compound & system & theory & Hf-O bond distance (bond to the leaving group) [Å] & imaginary frequency magnitude [cm^-1] \\
\hline
the second transition state in the aqueous cleavage of the Hf-O bond of Hf(OH)3-OY(OH)2(H2O) (a cluster model of doped or mixed HfO2) by HF2⁻ & 3 further explicit waters, etchant at 1 mol/L, a path on which the metal first binds the new group; at this point: H transfer & B3LYP-D4/C-PCM & 2.241 & 942 \\